compound  symmetry  case  functional  remark  highest phonon wavenumber at q = 0 (without LO–TO splitting) [1/cm]
SrZn2AlSi  Imm2  -  hybrid DFT (HSE06)  without LO-TO splitting  343
Al2PSb  P3m1  (0001) in-plane biaxial strain of +2%  DFT-PBEsol  without LO-TO splitting  405